| compound | symmetry | system | functional | result |
|---|---|---|---|---|
| A15 Cr3Ru | - | - | OFR2 | atomic volume 11.9 Å3/atom |
| Ir5Co | C2/m | spins 120° spiral | BLYP | calculated VBM–CBM gap 0.00 eV |